Zr4AuInN2 (space group P-6m2); r2SCAN+SOC; average volume per atom 17.0 Å^3/atom
In2B3As2Sb3 (space group R3m); DFT (r2SCAN); average volume per atom 21.9 Å^3/atom
cubic vacancy-ordered double perovskite Rb2TeI6; PET-MAD-S 1.6 (machine-learned potential); average volume per atom 44.8 Å^3/atom
InGaB2Sb4 (space group Amm2); HISS; average volume per atom 24.0 Å^3/atom
La3ScS (space group Pm-3m); hybrid DFT (HSE06); average volume per atom 34.6 Å^3/atom
Sb4Se4I3Cl (space group Cm); r2SCAN+D3(BJ); average volume per atom 32.1 Å^3/atom
ordered Rb2Se0.5Te0.5 (space group R-3m), (11-20) in-plane biaxial strain of -1.2%; DFT-PBEsol; average volume per atom 45.3 Å^3/atom
CaAl2Se3S (space group Ccc2); DFT (r2SCAN); average volume per atom 24.6 Å^3/atom